Computed values

According to PBEsol+DMFT, F(C) in niobium gallium carbide MAX phase [P63/mmc, No. 194] (1 in 8) has a long-time d-shell moment in the paramagnet (maximum over sites) of 0.101 Bohr magnetons and an instantaneous d-shell moment (maximum over sites) of 1.703 Bohr magnetons.
At the PBEsol+DMFT level, ScCr2Ga4 (101) [I4/mmm, No. 139] (7.8 Å film) (remark: doubtful: the result may owe much to the strain of another method's geometry) shows a long-time d-shell moment in the paramagnet (maximum over sites) of 3.574 Bohr magnetons and an instantaneous d-shell moment (maximum over sites) of 3.823 Bohr magnetons.
At the PBEsol+DMFT level, La6MnRu11Sb12 [Cmm2] shows a long-time d-shell moment in the paramagnet (maximum over sites) of 3.233 Bohr magnetons and an instantaneous d-shell moment (maximum over sites) of 3.427 Bohr magnetons.
According to PBEsol+DMFT, Cs2NaNbOF5 [I4mm, No. 107] has a long-time d-shell moment in the paramagnet (maximum over sites) of 0.978 Bohr magnetons and an instantaneous d-shell moment (maximum over sites) of 1.470 Bohr magnetons.